Simulation summary

DFT-r2SCAN run on wurtzite gallium nitride, Be_{Ga}–Va_{Ga} pair, energetically preferred configuration in each charge state (remark: the pair may not be bound; not checked against measurements) finished: (3-/2-) thermodynamic transition level above the valence band edge = 1.73 eV, shift per unit pressure of the (-2/-3) defect level measured from the valence band edge, ET − EV = 7 meV/GPa, d[EC − ε(-2/-3)]/dP = 28 meV/GPa
r²SCAN+rVV10 on r²SCAN geometries run on an extra Ni atom in silicon-rich hydrogenated amorphous silicon nitride (SiN:H) with 13% H, mean over cells' lowest sites (remark: not checked against measurements; the glass is a bond-switching model; charge or spin leaves the guest in some cells) finished: acceptor ionization energy (-/0) = 1.87 eV
DFT-r2SCAN run on 4H-silicon carbide, P_{Si}–Va_{Si} pair, Si(h) and Si(k) sites, total magnetization 1 μ_B (q = -2) and 0 μ_B (q = -3) (remark: this method missed its lab check) finished: (3-/2-) thermodynamic transition level above the valence band edge = 2.38 eV, (3-/2-) thermodynamic transition level below the conduction band edge = 0.22 eV
DD-RSH-CAM run on ordered In₀.₂₅Al₀.₇₅As (space group P4̄3m), point defect Rh_{Al}, chemically ordered alloy (remark: less sure for a partly filled d or f shell) finished: (0/+) thermodynamic transition level above the valence band edge = 0.54 eV, donor ionization energy (0/+) = 1.72 eV, acceptor ionization energy (-/0) = 0.91 eV, (-/0) thermodynamic transition level below the conduction band edge = 1.35 eV, (2-/-) thermodynamic transition level above the valence band edge = 1.88 eV, (2-/-) thermodynamic transition level below the conduction band edge = 0.38 eV
DFT-HSE06 run on Pb2ZrTiO6 (space group R3m), Pt on Pb's site, on the 3a site with 9 O neighbours at a mean 2.77 Å (remark: spin-orbit coupling matters here, and is left out; less sure for a partly filled d or f shell; the host's gap is unsure) finished: (0/2+) thermodynamic transition level above the valence band edge = 0.83 eV, (0/2+) thermodynamic transition level below the conduction band edge = 3.09 eV
DD-r²SCAN run on beta-silicon nitride, C_{N}–Ge_{Si} pair, energetically preferred configuration in each charge state (remark: its two charges lie on unlike sites or axes; not checked against measurements) finished: acceptor ionization energy (-/0) = 2.68 eV, shift per unit pressure of the (0/-1) defect level measured from the valence band edge, ET − EV = -2 meV/GPa, d[EC − ε(0/-1)]/dP = 16 meV/GPa
HISS run on diamond cubic silicon (space group Fd3̄m), In_{Si}–Crᵢ pair, total spin moment of 4 μB in the +1 charge state and 5 μB in the 0 charge state (remark: this method missed its lab check) finished: (0/+) thermodynamic transition level above the valence band edge = 0.44 eV, donor ionization energy (0/+) = 0.98 eV
DD-r²SCAN run on rutile titanium dioxide, point defect Mg_{Ti}, total spin moment of 1 μB in the -1 charge state and 0 μB in the -2 charge state (remark: one charge is never the lowest (negative U); depends on the cell's size; the host itself traps this carrier about as well) finished: (2-/-) thermodynamic transition level above the valence band edge = 0.38 eV, (2-/-) thermodynamic transition level below the conduction band edge = 3.09 eV
DD-r²SCAN run on bixbyite yttrium oxide, point defect Al_{Y}, Y site surrounded by 6 O atoms averaging 2.28 Å away, m_tot(q = +2) = 2 μB, m_tot(q = +1) = 1 μB finished: (+/2+) thermodynamic transition level above the valence band edge = 1.38 eV, (+/2+) thermodynamic transition level below the conduction band edge = 5.43 eV
r²SCAN+rVV10 with HSE06 band edges run on γ-InSe (space group R3m), Bi on Se's site, on the 3a site with 3 In neighbours at a mean 2.65 Å (remark: spin-orbit coupling matters here, and is left out; this method missed its lab check) finished: acceptor ionization energy (-/0) = 0.11 eV, (-/0) thermodynamic transition level below the conduction band edge = 1.05 eV
DD-RSH-CAM run on HfSiO₄ (hafnium silicate) (space group I4₁/amd), point defect Ru_{Si} (remark: less sure for a partly filled d or f shell; the carriers may be the host's own; a charge may not be stable) finished: (2+/3+) thermodynamic transition level above the valence band edge = 0.75 eV, (2+/3+) thermodynamic transition level below the conduction band edge = 8.14 eV
DD-RSH-CAM run on galena (PbS) (space group Fm-3m), interstitial Ru (remark: a lower state may be missing; spin-orbit coupling matters here, and is left out; less sure for a partly filled d or f shell; a charge may not be stable; this method missed its lab check) finished: (2+/3+) thermodynamic transition level above the valence band edge = 0.06 eV, (2+/3+) thermodynamic transition level below the conduction band edge = 0.52 eV, (+/2+) thermodynamic transition level above the valence band edge = 0.27 eV, (+/2+) thermodynamic transition level below the conduction band edge = 0.31 eV, (0/+) thermodynamic transition level above the valence band edge = 0.37 eV, donor ionization energy (0/+) = 0.21 eV